Computed values

| Formula | System | Method | net spin magnetization summed over all C sites [electrons] | net spin magnetization summed over all Mg sites [electrons] | net spin magnetization summed over all N sites [electrons] | net spin magnetization summed over all Si sites [electrons] |
|---|---|---|---|---|---|---|
| 4H-silicon carbide | Mg substitutional on Si adjacent to a N substitutional on C, 4H phase, S = 1/2 center at the C h site and Si k site, net charge 0 e, local symmetry close to C1 | r2SCAN on HSE06 geometries | 0.91 | 0.05 | 0.01 | 0.03 |